First-principles data

Formula & Case & Method & Remark & Hill bulk modulus [GPa] & Hill shear modulus [GPa] \\
\hline
polar o-phase ZrO$_{2}$ (Pca21, No. 29) with anion-site fractions of 3.12% N and 3.12% Cl & σ = 0, Zr$_{32}$O$_{60}$N$_{2}$Cl$_{2}$ supercell & r2SCAN+rVV10 & not checked against measurements & 201 & 103 \\
P42/nmc HfO$_{2}$ containing 12.5 cation% La, 6.25 cation% Si and compensating vacancies on 3.12% of O sites & stress-free, Hf$_{26}$La$_{4}$Si$_{2}$O$_{62}$ SQS supercell, one configuration & r2SCAN+rVV10 & not checked against measurements; the tetragonal cell is distorted, and is tetragonal only on average & 190 & 56 \\
Sr- and Ta-codoped o-ZrO$_{2}$ (Pca2₁), Sr at 6.25% and Ta at 12.5% of the cation sublattice & stress-free, Zr$_{26}$Ta$_{4}$Sr$_{2}$O$_{64}$ SQS supercell, one configuration & LDA & not checked against measurements & 216 & 97 \\
P21/c monoclinic phase of HfO$_{2}$ with Pr dopants at 18.8% of cation sites and charge-neutralizing O vacancies at 4.69% of sites & stress-free, Hf$_{26}$Pr$_{6}$O$_{61}$ SQS supercell, one configuration & r2SCAN+rVV10 & not checked against measurements & 163 & 78 \\
Sr- and Ta-codoped o-Hf$_{0.5}$Zr$_{0.5}$O$_{2}$ (Pca2₁), Sr at 3.12% and Ta at 6.25% of the cation sublattice & stress-free, Zr$_{15}$Hf$_{14}$Ta$_{2}$SrO$_{64}$ SQS supercell, one configuration & r²SCAN & not checked against measurements & 204 & 107 \\
aluminum and chlorine co-doped monoclinic Hf$_{0.5}$Zr$_{0.5}$O$_{2}$ (P21/c) with cation-site and anion-site dopant fractions of 6.25% and 3.12% respectively & stress-free, Hf$_{15}$Zr$_{15}$Al$_{2}$O$_{62}$Cl$_{2}$ SQS supercell, one configuration & r2SCAN+rVV10 & not checked against measurements & 215 & 78 \\
ferroelectric orthorhombic HfO$_{2}$ (space group Pca21) with 1.56% of the anion sites occupied by Se & σ = 0, Hf$_{32}$O$_{63}$Se supercell & GGA-PBEsol & not checked against measurements & 213 & 107 \\
Pca2₁ Hf$_{0.5}$Zr$_{0.5}$O$_{2}$ with 12.5% La on cation sites and 6.25% F on anion sites & stress-free, Hf$_{14}$Zr$_{14}$La$_{4}$O$_{60}$F$_{4}$ SQS supercell, one configuration & HSE & not checked against measurements & 180 & 90 \\
polar orthorhombic (Pca21) ZrO2 with Ca on 6.25% of the cation sites and Nb on 12.5% of the cation sites & stress-free, one quasi-random Zr26Nb4Ca2O64 cell & LDA & not checked against measurements & 216 & 101 \\